First-principles data

Within PBEsol on HSE06 geometries, the model's 13 O atoms bonded to three Zn and one In in the amorphous InGaZn4O7 in a stack of amorphous HfO2 on amorphous InGaZn4O7 (remark: atoms' shifts narrowly missed their lab check; one small model of the interface) is found to have a mean initial-state O 1s binding-energy shift (relative to the mean line inside the amorphous InGaZn4O7) of -0.09 eV, a lowest initial-state O 1s binding-energy shift (relative to the mean line inside the amorphous InGaZn4O7) of -0.49 eV and a highest initial-state O 1s binding-energy shift (relative to the mean line inside the amorphous InGaZn4O7) of 0.40 eV.
Within r2SCAN meta-GGA, S at the Σ5 (001) twist boundary in face-centred cubic Rh (A = 0.72 nm² per solute) (remark: only its sign was checked against measurements) is found to have a Rice-Wang change in the work of separation per solute atom (negative if embrittling) (solute left where the cleavage finds it) of -2.09 eV and a change in the work of separation per area (solute left where the cleavage finds it) of -0.46 J/m².